Cs$_2$CaSnO$_4$ (space group #10)
functional: HSE
calculated smallest direct gap: 3.589 eV

RbKC$_2$O$_2$ (space group #63), +1.5% uniaxial strain along [010]
functional: DFT-LDA
calculated smallest direct gap: 1.870 eV

Ti$_3$ZrS$_8$ (space group #166)
functional: r2SCAN0
calculated smallest direct gap: 1.638 eV

Na$_5$InF$_8$ (space group #166), started as R-3m
functional: r²SCAN
calculated smallest direct gap: 5.302 eV

Ge$_2$Si$_3$ (space group #74), +2% biaxial strain in the (010) plane, other dimensions held
functional: HSE
calculated smallest direct gap: 1.024 eV

RbMg$_4$Bi$_3$ (space group #123)
functional: GGA-PBEsol
calculated smallest direct gap: 0.508 eV

Mg2Ti2Ir2InAl (space group P-4m2), +1% biaxial strain in the (001) plane, other dimensions held
functional: GW (G0W0@PBEsol)
calculated smallest direct gap: 1.303 eV
median energy of the optical transitions: 2.883 eV

carbon ditelluride (space group #60), +1.2% biaxial strain in the (001) plane
functional: HSE06+D3
calculated smallest direct gap: 1.696 eV

AgAuGa$_2$S$_4$ (space group #17)
functional: r2SCAN0
calculated smallest direct gap: 2.387 eV

SnInBiTe$_4$, 2D sheet, +3% uniaxial strain along a shortest lattice vector
functional: AM05
calculated smallest direct gap: 0.763 eV

Zn$_2$Ti$_2$SnO$_8$ (space group #12)
functional: LC-ωPBE
calculated smallest direct gap: 9.877 eV
shear modulus (Hill average): 41.21 GPa
Young's modulus (Hill average): 113.7 GPa
Poisson's ratio (Hill average): 0.379
longitudinal speed of sound in a polycrystal: 6.337 km/s
transverse speed of sound in a polycrystal: 2.795 km/s

silicon monotelluride (space group #8)
functional: MN15
calculated smallest direct gap: 2.162 eV